Calculated properties

Ga2GeTe (I-42d, no. 122) by HSE06 => heat of formation -0.3 eV per atom
Hg3TeI4 (Cc, no. 9) by r2SCAN+rVV10 => heat of formation -0.3 eV per atom
GeCl2F2 (C2/c, no. 15) by r2SCAN+rVV10 => heat of formation -1.8 eV per atom
ScZr4Se8 (R-3m) by r2SCAN => heat of formation -1.7 eV per atom
Ta4Ga2C (Pbam) by r2SCAN => heat of formation -0.4 eV per atom
Cd2Mg2Te3Se (P-4m2, no. 115) by r2SCAN => heat of formation -0.9 eV per atom
thortveitite (Sc2Si2O7) by r2SCAN+U => heat of formation -3.5 eV per atom
Gd2W4O15 (P-1) by r2SCAN => heat of formation -2.7 eV per atom
Sc3Rh2Hg3 (P-62m) by r2SCAN => heat of formation -0.7 eV per atom
RbAg2CuTe2 (C2/m) by r2SCAN+rVV10 => heat of formation -0.4 eV per atom
YHf5N4 (C2/m) by r2SCAN => heat of formation -1.5 eV per atom
Zr8C3O2 (C2/m, no. 12) by r2SCAN => heat of formation -1.4 eV per atom